Calculations on the reaction Mo(cyclo[C(CH2)CHCHCHCHCH])(PhMe)* → Mo(PhMe)* + cyclo[C(CH2)CHCHCHCHCH]* on Mo(110) precovered with 9.1 O per nm² (periodic surface cell of 1.75 square nanometres) with optB88-vdW//rev-vdW-DF2 (remark: the same calculation in rev-vdW-DF2 missed its lab check on clean surfaces' barriers; the saddle has no imaginary mode on a rigid slab; the clean surface was searched harder than the layer; the saddle is mainly another motion than the bond's breaking; it binds differently on the clean surface; the clean surface's cell may differ in width) yield an energy of the transition state less that on the clean surface, both relative to the gas of 1.83 eV.